First-principles data

Within r2SCAN, Ag2PdWS4(100) surface in P-42m is found to have a specific surface energy of 0.34 J/m². RbB2AsO6 in I-42d was studied in r2SCAN, where its atomic volume equals 11.9 Å^3/atom. Ta5Sn2Ge in I4/mcm (element: Sn, temperature: 1200, vacancies: 2) was studied in PET-MAD, by classical dynamics (remark: an upper limit), where its base-10 logarithm of the tin tracer diffusivity D* (or its upper bound) at 1200 K and 2% vacancies on the Sn sublattice, by MD using a universal MLIP equals -8.13 cm²/s. Pt3Ge2Sb in Cmcm was studied in r²SCAN+rVV10, where its volumetric mass density equals 12.96 g/cm³, its energy of cohesion equals 5.26 eV/atom and its density of states at the Fermi level equals 0.405 per eV per atom. Ag3Pb2Si3P6 in I-43m was studied in Meep, on r²SCAN with the gap of HSE06, where its wire-grid polarizer extinction ratio at 365 nm equals 53.7 dB and its WGP transmittance at 365 nm equals 59 %. Within r2SCAN, Hf3Zr3Cu2Au(109) surface in I4mm is found to have a specific surface energy of 1.79 J/m². Within r2SCAN, HgZn3O4 in Pmn2_1 is found to have an atomic volume of 13.1 Å^3/atom. Sc2SiBSe(0001) surface in R3m was studied in PBEsol, where its specific surface energy equals 1.35 J/m².